First-principles data

At the DFT (r2SCAN) level, AlZnAuNb (Pmmm) shows an ε$_{2}$ at 0.5 eV excluding the intraband (Drude) term of 25, an ε$_{2}$ at 0.75 eV excluding the intraband (Drude) term of 25, an ε$_{2}$ at 1 eV excluding the intraband (Drude) term of 19, an ε$_{2}$ at 1.25 eV excluding the intraband (Drude) term of 16, an ε$_{2}$ at 1.5 eV excluding the intraband (Drude) term of 14 and an ε$_{2}$ at 2 eV excluding the intraband (Drude) term of 14.
According to DFT (r2SCAN), BiPd$_{6}$Ca$_{2}$ (C2/m) has an ε$_{2}$ at 0.5 eV excluding the intraband (Drude) term of 70, an ε$_{2}$ at 0.75 eV excluding the intraband (Drude) term of 42, an ε$_{2}$ at 1 eV excluding the intraband (Drude) term of 35, an ε$_{2}$ at 1.25 eV excluding the intraband (Drude) term of 28, an ε$_{2}$ at 1.5 eV excluding the intraband (Drude) term of 22 and an ε$_{2}$ at 2 eV excluding the intraband (Drude) term of 14.
At the DFT (r2SCAN) level, NiCu (P-3m1) shows an ε$_{2}$ at 3 eV excluding the intraband (Drude) term of 9.4 and an ε$_{2}$ at 5 eV excluding the intraband (Drude) term of 4.5.
At the DFT (r2SCAN) level, PtRhY$_{2}$ (Amm2) shows an ε$_{2}$ at 3 eV excluding the intraband (Drude) term of 13 and an ε$_{2}$ at 5 eV excluding the intraband (Drude) term of 6.8.
According to DFT (r2SCAN), Au$_{5}$Si (P1) has an ε$_{2}$ at 3 eV excluding the intraband (Drude) term of 11 and an ε$_{2}$ at 5 eV excluding the intraband (Drude) term of 5.6.
According to DFT (r2SCAN), MoW$_{14}$Ta (Cmmm) has an ε$_{2}$ at 0.5 eV excluding the intraband (Drude) term of 25, an ε$_{2}$ at 0.75 eV excluding the intraband (Drude) term of 27, an ε$_{2}$ at 1 eV excluding the intraband (Drude) term of 20, an ε$_{2}$ at 1.25 eV excluding the intraband (Drude) term of 24, an ε$_{2}$ at 1.5 eV excluding the intraband (Drude) term of 27 and an ε$_{2}$ at 2 eV excluding the intraband (Drude) term of 25.
At the DFT (r2SCAN) level, InAu$_{2}$La$_{3}$ (P4/mmm) shows an ε$_{2}$ at 0.5 eV excluding the intraband (Drude) term of 64, an ε$_{2}$ at 0.75 eV excluding the intraband (Drude) term of 38, an ε$_{2}$ at 1 eV excluding the intraband (Drude) term of 36, an ε$_{2}$ at 1.25 eV excluding the intraband (Drude) term of 28, an ε$_{2}$ at 1.5 eV excluding the intraband (Drude) term of 22 and an ε$_{2}$ at 2 eV excluding the intraband (Drude) term of 19.
According to DFT (r2SCAN), AuMg$_{4}$ (I4/m) has an ε$_{2}$ at 3 eV excluding the intraband (Drude) term of 4.1 and an ε$_{2}$ at 5 eV excluding the intraband (Drude) term of 1.1.
At the DFT (r2SCAN) level, SnPt$_{2}$Sc$_{4}$ (P6$_{3}$/mmc) shows an ε$_{2}$ at 3 eV excluding the intraband (Drude) term of 9.5 and an ε$_{2}$ at 5 eV excluding the intraband (Drude) term of 12.
According to DFT (r2SCAN), Pt$_{2}$Pd$_{3}$Fe (Cmmm) has an ε$_{2}$ at 0.5 eV excluding the intraband (Drude) term of 93, an ε$_{2}$ at 0.75 eV excluding the intraband (Drude) term of 67, an ε$_{2}$ at 1 eV excluding the intraband (Drude) term of 57, an ε$_{2}$ at 1.25 eV excluding the intraband (Drude) term of 51, an ε$_{2}$ at 1.5 eV excluding the intraband (Drude) term of 41 and an ε$_{2}$ at 2 eV excluding the intraband (Drude) term of 26.
At the DFT (r2SCAN) level, Pt$_{4}$Rh$_{4}$Sb (I4/mmm) shows an ε$_{2}$ at 0.5 eV excluding the intraband (Drude) term of 129, an ε$_{2}$ at 0.75 eV excluding the intraband (Drude) term of 80, an ε$_{2}$ at 1 eV excluding the intraband (Drude) term of 50, an ε$_{2}$ at 1.25 eV excluding the intraband (Drude) term of 35, an ε$_{2}$ at 1.5 eV excluding the intraband (Drude) term of 29 and an ε$_{2}$ at 2 eV excluding the intraband (Drude) term of 26.
According to DFT (r2SCAN), AuPd$_{2}$Ba$_{4}$ (I-42d) has an ε$_{2}$ at 3 eV excluding the intraband (Drude) term of 8.6 and an ε$_{2}$ at 5 eV excluding the intraband (Drude) term of 4.2.
At the DFT (r2SCAN) level, Sc5MgNi4 (P4/mmm) shows an ε$_{2}$ at 3 eV excluding the intraband (Drude) term of 11 and an ε$_{2}$ at 5 eV excluding the intraband (Drude) term of 9.0.
According to DFT (r2SCAN), Ga$_{5}$Ni$_{4}$La$_{2}$ (Fmmm) has an ε$_{2}$ at 3 eV excluding the intraband (Drude) term of 13 and an ε$_{2}$ at 5 eV excluding the intraband (Drude) term of 9.2.
At the DFT (r2SCAN) level, cubic Laves phase Ir$_{2}$Th shows an ε$_{2}$ at 0.5 eV excluding the intraband (Drude) term of 30, an ε$_{2}$ at 0.75 eV excluding the intraband (Drude) term of 49, an ε$_{2}$ at 1 eV excluding the intraband (Drude) term of 43, an ε$_{2}$ at 1.25 eV excluding the intraband (Drude) term of 26, an ε$_{2}$ at 1.5 eV excluding the intraband (Drude) term of 50 and an ε$_{2}$ at 2 eV excluding the intraband (Drude) term of 37.
At the DFT (r2SCAN) level, Ga$_{2}$TiSc (P4/mmm) shows an ε$_{2}$ at 0.5 eV excluding the intraband (Drude) term of 30, an ε$_{2}$ at 0.75 eV excluding the intraband (Drude) term of 29, an ε$_{2}$ at 1 eV excluding the intraband (Drude) term of 21, an ε$_{2}$ at 1.25 eV excluding the intraband (Drude) term of 18, an ε$_{2}$ at 1.5 eV excluding the intraband (Drude) term of 15 and an ε$_{2}$ at 2 eV excluding the intraband (Drude) term of 19.